Simulation summary

Formula & Space group & System & Functional & Remark & Result & measured \\
\hline
tetragonal Co3Al4 & I4/mmm & +0.75% biaxial strain parallel to (001) & GGA-PBEsol & - & a-axis length 3.014 Å; lattice constant c 19.12 Å; ρ_calc 5.443 g/cm³; mean nearest-neighbour distance 2.431 Å; min. Co–1NN distance 2.380 Å; longest Co bond length in the first coordination shell 3.014 Å & - \\
tetragonal ZrIr2Pd & P4/mmm & - & r²SCAN & - & formation energy from the elements -0.75 eV/atom & - \\
Pt2Cu4Al & C2/m & - & LDA & - & theoretical bandgap energy 0.00 eV & - \\
MgO2 & Pa-3 & - & r2SCAN+D4 & doubtful & hole conductivity effective mass (directional harmonic mean) 3.845 m_0 & - \\
AlBN2 & R3m & on the lattice of GaBN2 & HSE06 & - & mean nearest-neighbour distance 1.663 Å; mean bond length between the Al site and its 4 nearest neighbours 1.846 Å & - \\
trigonal Ba2Ag6In & P-3m1 & - & PET-OMat-S (machine-learned potential) & - & formation energy from the elements -0.21 eV/atom & - \\
tetragonal CuN3 & I41/amd & at 8 GPa & DSH & - & theoretical bandgap energy 2.42 eV & CuN3 (I41/a) at ambient pressure: band gap = 4.17 eV \\
Ta5Cr4 & I4/mmm & -3% biaxial strain in the (110) plane & r²SCAN & - & (110) out-of-plane strain 3.382 % & - \\